Calculated properties

RPBE//rev-vdW-DF2 run on CH3CHC* → CH2CHC* + H* on Si-terminated HfSi(210) (b < c < a) finished: Ea from the adsorbed reactant = 0.76 eV
r2SCAN-D4//ωB97X-D3(BJ) run on gaseous P2H4, name: diphosphane (remark: not checked against measurements; the ion is at best metastable) finished: adiabatic electron affinity (AEA) = -0.11 eV, vertical photodetachment energy of the anion = 0.81 eV
DFT-PBEsol run on zinc-blende GaAs (F-43m), Sc on Ga's site, neutral (remark: from a small supercell, whose images affect the defect strongly) finished: diagonal element of the isotropic on-site force-constant matrix of Sc = 9.6 eV/Å²
r2SCAN on HSE06 geometries run on monoclinic ZrO2, copper dopant on a zirconium site (Cu_Zr), charge 0, spin 1/2, about C1 symmetry, nucleus: Zr with 7 O at 2.05 to 2.28 Å, 2.11 Å from the atom with the most spin (remark: hardly checked against measurements for such a metal; the isotropic part lacks core polarization; in a test radical the isotropic part was over 25% off the all-electron value) finished: b(⁹¹Zr) (axial hf coupling, A∥ = a + 2b) = 0.52 MHz
ωB97X-D3(BJ) run on gaseous SiCl2(OEt)⁺, singlet, cation of: dichloro(ethoxo)silicon finished: centre-to-ligand Si–Cl distance = 1.945 Å, Si–O distance = 1.550 Å, chlorine–silicon–chlorine angle = 119 °, smallest chlorine–silicon–oxygen angle = 118 °, widest angle at silicon between Si–Cl and Si–O bonds = 122 °
rev-vdW-DF2 run on MoO2Cl_ads → MoOCl_ads + O_ads on silicon-terminated tetragonal MoSi2(112) (remark: this method missed its lab check; the surface itself rearranges; the saddle has no imaginary mode on a rigid slab) finished: Ea from the adsorbed reactant = 0.87 eV
DFT-r2SCAN run on non-crystalline Ga-Zn oxide of metal composition Ga:Zn = 1:5, O atom (bonded to 3 Zn; to 4 Zn without the defect; 2.98 Å from the defect) at an O vacancy (charge +2; the missing O was bonded to 1 Ga and 2 Zn; nearest metals Zn at 2.0 Å, Ga at 2.0 Å, Zn at 2.5 Å, Zn at 3.2 Å and Ga at 3.2 Å) (remark: such values missed their lab check; a learned potential made the glass) finished: C_Q(¹⁷O) = 4.44 MHz, electric-field-gradient (EFG) asymmetry η = 0.30
optB88-vdW on rev-vdW-DF2 geometries run on clean (0001) facet of α-phase Al2O3, ordered monolayer of the carboxylic acid C3H6O2 (R-COOH → RCOO* + H*, R = ethyl, H* on a surface anion), areal density 3.41 nm⁻², 2-molecule supercell (remark: not checked against measurements; a surface atom has sunk, which raises the work function, and another form may be as low) finished: SAM formation energy per molecule vs the unfunctionalized surface and gas-phase precursor (negative if exothermic) = -2.53 eV
PBEsol + a Boltzmann size-effect model run on L12 Ir3Hf, no grain boundaries, completely diffuse surface scattering, orientation average (remark: not checked against measurements; its bulk resistivity comes from a calculation that missed its lab check) finished: square-wire resistivity at 295 K and 5 nm linewidth = 26.9 μΩ cm, square-wire resistivity at 295 K and 10 nm linewidth = 18.9 μΩ cm, square-wire resistivity at 295 K and 20 nm linewidth = 14.7 μΩ cm, square-wire resistivity at 295 K and 50 nm linewidth = 12.2 μΩ cm
rev-vdW-DF2//r2SCAN+rVV10 run on OH-terminated disordered RuO2 layer on Ru(0001) at 3.8 OH/nm², modelling native ruthenium oxide, reaction MoOF4 → MoOF3* + F*, 1.57 nm² of surface per supercell (remark: not checked against measurements; its electronic state is in doubt; one patch of a glass that a learned potential made) finished: reaction energy to the adsorbed products, relative to the separated reactants = -0.82 eV
r2SCAN ΔSCF on HSE06 geometries run on orthorhombic Hf0.5Zr0.5O2(100) on amorphous SiO2, Si atom (bonded to 4 O at 1.59 to 1.82 Å; 2.9 Å from the defect's centre; 6.1 Å into the amorphous SiO2 from the interface) at an O vacancy (charge +2; 4.6 Å into the amorphous SiO2 from the interface) in a stack (remark: atoms' shifts narrowly missed their lab check; one small model of the interface; the alloy is an ordered stand-in; atoms move off their sites; the frozen core made Si's shifts 12% too large in test molecules; not converged with the cell's size) finished: Si 2p BE shift (reference: mean peak position inside the amorphous SiO2, defect absent) = 1.48 eV
r2SCAN+rVV10 run on Mg replacing Al at the 180° (21-30) DW in wurtzite-phase AlN, IDB* wall with kinks 2½ cells apart that move as it steps, under +2% biaxial strain transverse to the polar axis, one defect of charge -1 per 82 Å² of wall (remark: not checked against measurements; uncorrected for its images' field, which can attract the wall) finished: domain-wall binding energy of the defect (positive = bound) = 0.099 eV, magnitude of the energy change of the defect from one domain to the other = 0.000 eV
detailed balance with unit sticking on r2SCAN+rVV10//rev-vdW-DF2 run on SiHF3 adsorbed on Si-terminated NbSi2(10-12) (remark: the same calculation in rev-vdW-DF2 missed its lab check on binding energies; some starts fell apart, so it may be short-lived) finished: common logarithm of the desorption rate coefficient k_des in s⁻¹ at 200 °C = 12.9, common logarithm of the desorption rate coefficient k_des in s⁻¹ at 300 °C = 13.1, common logarithm of the desorption rate coefficient k_des in s⁻¹ at 400 °C = 13.3
r2SCAN ΔSCF on r2SCAN+rVV10 geometries run on bare (010) surface of NiSi (space group Pnma, b < a and b < c), O atom (bonded to H and C, and to Ni of the surface) of intact adsorbed acetic acid, surface coverage 0.89 nm⁻² (remark: its lab check passed, but had no case like this; the thin slab distorts; the surface is metastable, as it has a lower form; at best metastable, as a reacted form is lower) finished: O 1s BE (vs. EF, one-point calibration to experiment) = 532.68 eV
RPBE//rev-vdW-DF2 run on dissociation step *CHC(O)CHCCHC → *CCHCCHCO + *CH on the (0001) facet of Ru finished: Ea from the adsorbed reactant = 0.12 eV
DFT-PBEsol run on Σ5 (310)[001] symmetric tilt grain boundary in rock-salt TiC (remark: not checked against measurements) finished: work of separation (W_sep) = 2.67 J/m²
DFT-PBEsol run on a 2-atom Ru cluster on bare monoclinic HfO2(-111), lowest form found, unreacted with the surface (remark: the same calculation in r2SCAN+rVV10 missed its lab check) finished: energy per atom relative to the bulk metal = 3.56 eV, average energy per atom needed to remove all atoms of the cluster from the surface to vacuum as free atoms = 4.21 eV
r2SCAN+rVV10 run on bare Ge(100) in the p(2×2) buckled-dimer reconstruction, C atom (bonded to H and 2 O) of intact adsorbed HCOOH, surface coverage 0.78 nm⁻² finished: carbon–hydrogen bond length = 1.10 Å, smallest bonded C–O distance = 1.23 Å, longest C–O bond length = 1.29 Å, height z (z = 0 at the top heavy atom of the adsorbate-free surface) = 1.0 Å
optB88-vdW//rev-vdW-DF2 run on C6H6(ads) layer on TiSi(210) (Si-term., b < c < a), slab area 1.95 × 10⁻¹⁴ cm² per cell (remark: not checked against measurements) finished: average E_ads at 0.5 adsorbates/nm², negative for exothermic adsorption = -0.74 eV, average E_ads at 1.0 adsorbates/nm², negative for exothermic adsorption = -0.74 eV, average E_ads at 1.5 adsorbates/nm², negative for exothermic adsorption = -0.74 eV, average E_ads at 2.1 adsorbates/nm², negative for exothermic adsorption = -0.76 eV, average E_ads at 2.6 adsorbates/nm², negative for exothermic adsorption = -0.74 eV, average E_ads at 3.1 adsorbates/nm², negative for exothermic adsorption = -0.73 eV
rev-vdW-DF2 run on CHC(CH)N* on Si-terminated CoSi2(111) precovered with 16.1 Si*/nm², slab area 1.12 × 10⁻¹⁴ cm² per cell finished: shortest interfacial C–Si bond, adsorbate C to surface Si = 1.85 Å, shortest interfacial N–Si bond, adsorbate N to surface Si = 1.72 Å, C–H bond distance in the adsorbate = 1.09 Å, largest C-C bond length inside the adsorbate = 1.42 Å, C–N bond distance in the adsorbate = 1.43 Å
rev-vdW-DF2//r2SCAN+rVV10 run on 1,5-cyclooctadiene adsorbed on α-cristobalite SiO2(101) with 4.9 single silanols per nm², 0.61 intact molecules per nm² (remark: the same calculation in r2SCAN+rVV10 missed its lab check) finished: adsorption energy (negative if bound) = -0.68 eV
DD-PBE0 on HSE06 geometries run on beta-Ga2O3 (C2/m), Mg on Ga's site, charge 0, spin 1/2, on the Ga site with 6 O at a mean 2.00 Å, about C1 symmetry, nucleus: Ga with 4 O at 1.81 to 1.92 Å, 1.92 Å from the atom with the most spin (remark: the isotropic part lacks core polarization) finished: A_iso(⁶⁹Ga) = -75.4 MHz, anisotropic part (A∥ − a_iso)/2 of the ⁶⁹Ga hyperfine interaction = 2.15 MHz
rev-vdW-DF2//r2SCAN+rVV10 run on Cl-covered Mo(110) at a coverage of 10.7 Cl atoms/nm², starting from the clean surface, removal of one surface atom as MoCl4(g), periodic surface cell, 0.84 nm² in area (remark: not checked against measurements; an upper bound) finished: minimum removal energy over the sites sampled, any ligands coming from the surface = 4.85 eV
rev-vdW-DF2 run on HF adsorbed on Si-terminated C54-TiSi2(111) (remark: this method missed its lab check) finished: adsorption energy E_ads (negative = bound) = -0.21 eV